{"compound": "rutile SnO2", "space_group": "P4_2/mnm, no. 136", "system": "substitutional Rh on the Sn site, charge +1, spin 1, about D2h symmetry, nucleus: O with 1 Rh at 1.95 Å and 2 Sn at 2.14 Å, 1.95 Å from the atom with the most spin, mean of 2 alike", "method": "PBEsol on HSE06 geometries", "remark": "the sign means little, as η is near 1", "¹⁷O quadrupole coupling constant [MHz]": 5.62}
{"compound": "amorphous gallium-zinc oxide (1:1 Ga:Zn)", "system": "Zn atom (neighbours O at 1.97, 2.07, 2.08 and 2.22 Å; H at 1.65 Å; nearest metal Zn at 2.97 Å; 1.65 Å from the defect) at interstitial H (charge -1; as H on metal; nearest metals Zn at 1.7 Å, Zn at 1.8 Å, Ga at 3.0 Å, Ga at 3.1 Å and Ga at 3.1 Å)", "method": "HSE06 on r²SCAN geometries", "remark": "such values missed their lab check; a learned potential made the glass; usually not the lowest form at this charge", "⁶⁷Zn quadrupolar coupling constant C_Q [MHz]": -25.3, "electric-field-gradient (EFG) asymmetry η": 0.65}
{"compound": "rhombohedral LaAlO3", "space_group": "R-3c, no. 167", "system": "substitutional B on the La site", "method": "DD-RSH-CAM", "nearest-neighbor B-O distance (charge state +1) [Å]": 1.36, "distance of the B atom from the lattice site, charge +1 [Å]": 1.58, "nearest-neighbor B-O distance (charge state 0) [Å]": 1.36, "distance of the B atom from the lattice site, charge 0 [Å]": 1.58, "nearest-neighbor B-O distance (charge state -2) [Å]": 1.32, "distance of the B atom from the lattice site, charge -2 [Å]": 0.81}
{"compound": "pristine wurtzite ZnO(10-10)", "system": "etch step *OH + *OH → *O + H2O(g) (H2O forming from OH and a neighbouring OH; once the site has reacted with 2 HBr), in-plane cell area of 1.34 nm²", "method": "r²SCAN+rVV10", "remark": "the initial surface may have a lower form", "highest occupied level of the slab relative to the vacuum level before reaction [eV]": -6.08, "lowest unoccupied orbital energy of the initial slab on the absolute vacuum scale [eV]": -4.82}